First-principles data

MgZnO2 [R-3m], neutral F interstitial, 28-atom cell / DFT-r2SCAN / greatest distance moved by any host atom 1.514 Å
NbC (niobium carbide) [P63/mmc, hexagonal], neutral interstitial H, 36-atom cell / DFT-PBE / greatest distance moved by any host atom 0.085 Å
antifluorite diberyllium boride, neutral interstitial N, 48-atom cell / DFT-PBE / greatest distance moved by any host atom 2.095 Å
Al2NP [P3m1, trigonal], neutral interstitial O, under -2% of biaxial strain in the (0001) plane (on the ordered crystal's own axes), 36-atom cell / DFT-PBEsol / greatest distance moved by any host atom 0.581 Å
In2GaAlO6 [P-6m2, hexagonal], neutral Al interstitial, 30-atom cell / DFT (LDA) / greatest distance moved by any host atom 0.791 Å
Sc2InN3 [P-3m1, trigonal], neutral interstitial F, 24-atom cell / DFT-PBEsol / greatest distance moved by any host atom 0.283 Å
MgSiO3 (magnesium metasilicate) [C2/m, monoclinic], neutral Mg-on-Si antisite, 30-atom cell / DFT-PBEsol / greatest distance moved by any host atom 0.504 Å
beta-diniobium nitride, neutral interstitial O, 27-atom cell / DFT-PBE / greatest distance moved by any host atom 0.064 Å
In3GaSe4 [P3m1], neutral Cu interstitial, 32-atom cell / PBE+D3(BJ) / greatest distance moved by any host atom 0.333 Å
NaAgSe [P4/nmm, tetragonal], neutral interstitial Li, 24-atom cell / DFT (LDA) / greatest distance moved by any host atom 0.292 Å
KScSTe [R3m, rhombohedral], neutral Sc interstitial, 28-atom cell / DFT-PBE / greatest distance moved by any host atom 0.335 Å
CdZnO2 [P-4m2, tetragonal], neutral Zn interstitial, 32-atom cell / DFT (LDA) / greatest distance moved by any host atom 0.214 Å
ScIn3AlN5 [R3m, rhombohedral], neutral interstitial O, 30-atom cell / DFT-r2SCAN / greatest distance moved by any host atom 0.626 Å
HfSn2SiO8 [Cmm2, orthorhombic], neutral O vacancy (site 4 of 4), 24-atom cell / DFT-PBEsol / greatest distance moved by any host atom 0.583 Å
GaAlN2 [P3m1, trigonal], neutral interstitial Li, 36-atom cell / DFT-PBE / greatest distance moved by any host atom 0.115 Å
hexagonal diamond (carbon), neutral interstitial F, 72-atom cell / DFT-r2SCAN / greatest distance moved by any host atom 0.531 Å
GeSi9 [Cm, monoclinic], neutral interstitial Li, 30-atom cell / DFT-r2SCAN / greatest distance moved by any host atom 0.085 Å
ZnSiN2 [P3m1], neutral Zn interstitial, 36-atom cell / DFT-PBE / greatest distance moved by any host atom 1.163 Å
GaAl2N3 [Cm, monoclinic], neutral interstitial O, 36-atom cell / DFT-PBEsol / greatest distance moved by any host atom 0.551 Å
δ-titanium nitride, neutral interstitial H, 32-atom cell / DFT-r2SCAN / greatest distance moved by any host atom 0.125 Å
ZnAl2 [P-3m1], neutral C interstitial, 24-atom cell / DFT-PBEsol / greatest distance moved by any host atom 0.088 Å
Ge3Sn3N8 [C2], neutral H interstitial, 28-atom cell / DFT-PBEsol / greatest distance moved by any host atom 0.162 Å
trigonal lithium niobate, neutral Li interstitial, 40-atom cell / DFT-PBE / greatest distance moved by any host atom 0.436 Å
Sn2GeSiO8 [Cmm2, orthorhombic], neutral O vacancy (site 2 of 4), 24-atom cell / DFT-PBEsol / greatest distance moved by any host atom 0.587 Å
TiMoAl6 [C2/m], neutral N interstitial, 24-atom cell / DFT-r2SCAN / greatest distance moved by any host atom 0.089 Å
Ge3Sn [P-4m2, tetragonal], neutral Sn interstitial, 32-atom cell / DFT-PBEsol (remark: doubtful: a label or description may not fit the structure that was computed) / greatest distance moved by any host atom 2.534 Å
B1 indium nitride, neutral interstitial H, 32-atom cell / DFT-PBEsol / greatest distance moved by any host atom 0.234 Å
Si4CGe3 [Amm2, orthorhombic], neutral interstitial H, 32-atom cell / DFT-PBEsol / greatest distance moved by any host atom 1.488 Å
Pb2ZrTiO6 (PZT 50/50) [Pm, monoclinic], neutral Ti interstitial, 30-atom cell / DFT-r2SCAN / greatest distance moved by any host atom 0.867 Å
Cr2S3 (chromium(III) sulfide) [R-3, rhombohedral], neutral Cr interstitial, 30-atom cell / DFT (LDA) / greatest distance moved by any host atom 0.127 Å
hcp Re [P63/mmc], neutral O interstitial, 36-atom cell / DFT-PBE / greatest distance moved by any host atom 0.428 Å
Li2S (lithium sulfide) [Immm, orthorhombic], neutral S interstitial, under +3.6% of biaxial strain in the (110) plane, 24-atom cell / DFT-PBE / greatest distance moved by any host atom 1.012 Å